Computed values

rev-vdW-DF2 run on one Rh solute atom at a top-plane substitutional site of the Ru(10-15) stepped surface (remark: this method missed its lab check on pure metals) finished: reaction energy ΔE for host + Rh(s) → Rh-substituted host + Ru(s) = -0.44 eV, E_seg (vs. equivalent site 3.9 Å deep, negative when this site is preferred) = -0.43 eV
ωB97M-V//ωB97X-D3(BJ) run on the gas-phase protolysis RuH2Cl2 + H2 → RuH3Cl + HCl (remark: this method missed its lab check on transition metals' reaction enthalpies; a species has a lower, rearranged form; a species is a high-lying singlet, not what would really form) finished: enthalpy change of the reaction at 298 K = 93.9 kJ mol⁻¹, Gibbs free energy change for the reaction at 100 °C and 1 bar = 86.7 kJ mol⁻¹, Gibbs free energy change for the reaction at 200 °C and 1 bar = 84.8 kJ mol⁻¹, Gibbs free energy change for the reaction at 300 °C and 1 bar = 83.0 kJ mol⁻¹, Gibbs free energy change for the reaction at 400 °C and 1 bar = 81.3 kJ mol⁻¹
r2SCAN meta-GGA run on TiSi2 in Cmcm, Cd migration by the vacancy mechanism, on Si's site, paired with a vacancy of Si, axes a < c < b (remark: this method missed its lab check) finished: Q at fixed vacancy concentration = 0.86 eV
r2SCAN meta-GGA run on zinc-blende CdTe in F-43m, Pb on Cd's site, net spin 0 μB at charge +2 and 1 μB at charge +1 (remark: one charge would lose its carrier to a band; such values missed their lab check) finished: 0 K emission peak width (FWHM) for capture of a CBM electron by the +2 charge state = 0.14 eV
HSE06 on r2SCAN geometries run on amorphous In-Ga-Zn oxide (In:Ga:Zn = 2:1:1), O atom (bonded to 3 In and 1 Ga; 3.12 Å from the defect) at an O vacancy holding one H (charge -1; as H on metal; the missing O was bonded to 3 In and 1 Zn; nearest metals In at 1.8 Å, In at 2.1 Å, Zn at 2.2 Å, In at 2.3 Å and Ga at 3.2 Å) (remark: such values missed their lab check; a learned potential made the glass; it may ionize in a larger cell; metals trap two of the electrons, and in HSE06 such forms are almost never as stable as charge +1) finished: ¹⁷O C_Q = 2.36 MHz
r2SCAN meta-GGA run on 4H-SiC, vanadium on the silicon site next to antisite carbon on the silicon sublattice, 4H polytype, charge -1, C1 symmetry, local vibrational mode: the highest of 5 found about its light atoms, mostly of atoms other than the defect's C, in a phonon gap (remark: its lab check passed, but had no case like this; the defect has a further local mode, which wasn't calculated) finished: harmonic isotopic shift Δν relative to ¹²C on ¹³C labeling of the defect's C atom = -0.4 cm-1
r2SCAN+rVV10 run on clean wz-ZnO(10-10) surface, Mo atom (bonded to 2 O and 2 Cl, and to O of the surface) of intact adsorbed MoO2Cl2, adsorption density 0.75 nm⁻² (remark: partly dissociated, with a bond stretched by over 18%; at best metastable, as a reacted form is lower) finished: smallest bonded Mo–O distance = 1.67 angstrom, longest Mo–O bond length = 1.74 angstrom, smallest bonded Mo–Cl distance = 2.27 angstrom, longest Mo–Cl bond length = 2.73 angstrom, bond length between adsorbate Mo and surface O = 1.91 angstrom, height above the topmost non-hydrogen atom of the adsorbate-free surface = 1.9 angstrom
RPBE//rev-vdW-DF2 run on atomic H coadsorbed with a pre-existing F adlayer (15.0 atoms nm⁻²) on Al-terminated Al3Ti(110), 1.4 nm² surface supercell (remark: the same calculation in rev-vdW-DF2 missed its lab check on clean surfaces; the surface itself rearranges; the layer has a lower arrangement that the search missed; may include a further rebuilding of the surface) finished: formation energy relative to H2(g) = -0.29 eV, adsorption energy penalty vs. the clean surface (positive = weaker binding) = -0.31 eV
r2SCAN meta-GGA run on interstitial W atom in phosphosilicate glass with P/Si ratio 1/8, charge state +1, averaged over the lowest-energy site in each cell (remark: this method missed its lab check; the glass is a bond-switching model) finished: distance from W to its nearest neighbor = 1.82 angstrom
HSE06 hybrid DFT run on vacant Si site near the SiO2/Si(001) interface (structural model 3), 3.4 Å into the Si from interface 1, at a site bonded to 4 Si (remark: one site in one model) finished: net magnetic moment (spin only) in charge state -1 = 1 μB, minimum Si–Si distance across the vacancy (q = -1) = 3.21 angstrom, Hirshfeld spin on the main spin-bearing atom, Si, q = -1 = 0.24 μB
harmonic transition-state theory on rev-vdW-DF2 run on reaction Al(EtCp)Cl2* → AlCl2* + (EtCp)* on Al/Ru-terminated RuAl(110) (remark: this method missed its lab check on barriers; an adsorbate's ring lies on the surface, and has nearly left its metal) finished: base-10 logarithm of the forward reaction rate constant in s⁻¹ at 200 °C = 9.7, base-10 logarithm of the forward reaction rate constant in s⁻¹ at 300 °C = 10.4, base-10 logarithm of the forward reaction rate constant in s⁻¹ at 400 °C = 10.9
PBEsol on HSE06 geometries run on β-Si3N4, rhodium interstitial, charge +1, spin 1, about S6 symmetry, nucleus: Si with 4 N at 1.72 to 1.76 Å, 3.47 Å from the atom with the most spin, mean of 6 alike (remark: the isotropic part lacks core polarization) finished: Si-29 contact hyperfine constant = 1.59 MHz, A_dip(²⁹Si) (A∥ = A_iso + 2A_dip) = -0.29 MHz
r2SCAN meta-GGA run on hafnium boride HfB2 in P6/mmm, #191, AlB2 prototype, [2-1-10] tensile loading, all other stresses zero (remark: this method missed its lab check; in r2SCAN an instability sets in before the peak) finished: theoretical tensile strength, taken at the first true-stress peak = 63.1 GPa, ideal strength normalized by Young's modulus = 0.108
PBE0-D3(BJ)/SMD//B3LYP-D4 run on the aqueous cleavage of the Si-Si bond of SiF3-SiH2OH (a cluster model of silicon) by HF, 3 further explicit waters, etchant at 1 mol/L, associative path (remark: this method missed its lab check; the change with temperature is unreliable) finished: log10 of the pseudo-first-order Eyring rate constant per bond in s⁻¹ at 80 °C and 1 mol/L etchant = -3.3
PBEsol on HSE06 geometries run on zinc-blende GaAs in F-43m, #216, gallium vacancy defect next to tin on the gallium site, charge 0, spin 1, about Cs symmetry, nucleus: Ga with 4 As at 2.44 to 2.47 Å, 2.44 Å from the atom with the most spin (remark: probably depends on the cell's size) finished: ∫(ρ↑ − ρ↓) dV over the atom's Voronoi cell = 0.009 electrons
RPBE on r2SCAN geometries run on molybdenum nitride MoN in Pnma, #62, platinum interstitial (remark: not checked against measurements; the perfect host can distort, which makes this less sure; it pushes an atom of N off its site) finished: Pt defect formation energy (reference: elemental bulk Pt) = 7.32 eV